First-principles data

formation of SiCl2* and Br* from adsorbed SiBrCl2 on (010)-oriented ScSi with Sc/Si surface termination (Miller indices for c < a < b) | harmonic transition-state theory on rev-vdW-DF2 (remark: this method missed its lab check on barriers) | log₁₀ of the forward rate constant kf (s⁻¹) at 200 °C: 11.5 | log₁₀ of the forward rate constant kf (s⁻¹) at 300 °C: 11.6 | log₁₀ of the forward rate constant kf (s⁻¹) at 400 °C: 11.8 | log10 of the reverse rate constant in s⁻¹ at 300 °C, per site at unit coverages: 0.6
single O vacancy near where noncrystalline Al2O3 meets the (11-20) face of ZnO, 3.9 Å into the ZnO from interface 2, at a site bonded to 4 Zn | HSE06 hybrid DFT (remark: one site in one model; this method missed its lab check; includes rebonding) | mass-weighted distortion ΔQ (+2/0): 12.5 amu^½ Å
monoclinic HfO2 (P21/c), Al_Hf–Sc_Hf pair, charge -1, spin 1/2, about C1 symmetry, nucleus: Sc with 7 O at 2.04 to 2.76 Å, part of the defect, 2.76 Å from the atom with the most spin | HSE06 hybrid DFT (remark: transition-metal guests' couplings missed their lab check; this charge is never the stable one) | scandium-45 isotropic hyperfine constant: 2.48 MHz | ⁴⁵Sc dipolar hyperfine coupling constant T (A∥ = a_iso + 2T): 2.04 MHz
In-Zn-O in the amorphous phase (In:Zn at. ratio 1:2), Zn atom (bonded to 4 O; 3.57 Å from the defect) at an O vacancy with two H 4.3 Å away (charge 0; as two H on metals; the missing O was bonded to 4 In; the metals nearest to the vacant site are In at 2.2 Å, In at 2.7 Å, In at 2.7 Å, In at 2.9 Å and Zn at 3.0 Å) | r2SCAN meta-GGA (remark: such values missed their lab check; a learned potential made the glass; includes a lasting rearrangement of the glass) | ⁶⁷Zn C_Q: 28.9 MHz | asymmetry ηQ of the quadrupole coupling tensor: 0.64
Zn3MgSe4 (P-43m), Re_Mg defect, an ordered alloy | r2SCAN meta-GGA (remark: the spin is unsure) | local magnetic moment on the Re atom in charge state 0, within its PAW sphere: 3.72 Bohr magnetons
reaction H2* + Cl* → HCl* + H* on Ru/Si-terminated CsCl-type RuSi(110) precovered with 8.2 Cl per nm², 0.97 nm² cell | rev-vdW-DF2 (remark: this method missed its lab check on clean surfaces' barriers; the layer rearranges into a higher form than its reference, and a lower one may exist; the surface itself rearranges; the layer has a lower arrangement that the search missed; the search may have missed a lower arrangement of the layer) | transition-state energy relative to the separately adsorbed reactants: 1.00 eV
pristine (111) facet of Rh, ordered monolayer of the thiol C7H8S (R-SH → RS* + ½ H2, R = benzyl), 3.22 molecules per nm², 1 per cell | optB88-vdW on rev-vdW-DF2 geometries (remark: not checked against measurements) | grafting energy per molecule from the vapour onto the ungrafted surface (favourable when negative): -2.51 eV
bare GaAs (110) substrate, surface As atom (bonded to 2 Ga, and to O of the adsorbate; 0.2 Å above the adsorbate-free surface's top heavy atom) beside adsorbed atomic O, coverage 0.74 per nm² | r2SCAN ΔSCF on r2SCAN+rVV10 geometries (remark: its lab check passed, but had no case like this; its calibration, in a metal, may not carry over; a bond of the surface opens) | As 3d5/2 binding energy (referenced to the vacuum level of the adsorbate-free surface, calibrated to one measured line): 46.25 eV
diamond-cubic Ge (Fd-3m), Ga_Ge–V_Ge pair, at the measured lattice, charge 0, spin 1/2, about Cs symmetry, nucleus: Ga with 3 Ge at 2.42 to 2.43 Å, part of the defect, 3.98 Å from the atom with the most spin | DD-PBE0 on HSE06 geometries (remark: sensitive to the k-mesh; the isotropic part lacks core polarization) | ⁶⁹Ga isotropic hyperfine coupling: 13.9 MHz | axial hyperfine coupling constant b of ⁶⁹Ga (with A∥ = a + 2b): 1.19 MHz
gaseous Re(CH3O)Cl4 | PBE0-D3(BJ)//ωB97X-D3(BJ) (remark: the singlet is spin-contaminated, so the true gap may be twice this; strong spin-orbit coupling is left out) | E(singlet) − E(triplet): 30.0 kJ/mol
Si4O5N2 film on the Si(001) substrate, Si atom (bonded to 2 O at 1.63 Å and 2 N at 1.71 to 1.78 Å; bonded to the added O; 4.1 Å into the amorphous Si4O5N2 from the interface) at a Si dangling bond (backed by two N and one O) with added OH (charge 0; 4.2 Å into the amorphous Si4O5N2 from the interface) in a stack | PBEsol ΔSCF on HSE06 geometries (remark: atoms' shifts narrowly missed their lab check; one small model of the interface; the frozen core made Si's shifts 12% too large in test molecules) | EB(Si 2p, with defect) − EB(Si 2p, same atom without defect): 0.55 eV | Si 2p core-level shift in the initial-state approximation, with respect to the same atom in the absence of the defect: 0.44 eV | final-state contribution to the Si 2p core-level shift relative to the same atom without the defect: 0.11 eV
hydrogen-terminated silicon (100)-(2×1) with one hydrogen atom at each end of every dimer, band of the antisymmetric C-H stretch of CH3 bonded to C (2 modes per cell) at the reacting site after the step Si-H* + Ru(EtCp)(dmpd) → Si-Ru(EtCp)* + Hdmpd (dmpd = 2,4-dimethylpentadienyl), 1.2 nm² cell | r2SCAN+rVV10 (remark: the product may have lower forms) | intensity-weighted mean harmonic frequency: 3095 1/cm | anharmonic frequency (Morse estimate): 2966 1/cm | harmonic wavenumber ν̃ of the deuterated analogue (D instead of H): 2292 1/cm